Computed values

formula	space group	theory	remark	energy relative to the composition-weighted average of CaCu6Ge2 and CaZn6Ge2 in their P4/mmm forms [meV atom⁻¹]
Ca2ZnCu11Ge4	I4/mmm	r²SCAN	doubtful	-26.82